DFT results

| crystal | system | theory | remark | isotropic ⁵⁵Mn hyperfine coupling a [MHz] | axial ⁵⁵Mn hyperfine coupling b (A∥ = a + 2b) [MHz] |
|---|---|---|---|---|---|
| zinc-blende GeSi | Mn interstitial, an ordered alloy, charge +1, spin 2, about C3v symmetry, nucleus: Mn with 4 Si at 2.40 to 2.52 Å and 6 Ge at 2.81 to 2.83 Å, part of the defect and with the most spin | HSE | transition-metal guests' couplings missed their lab check; the orbital term is left out, and may be large | -107 | -17.0 |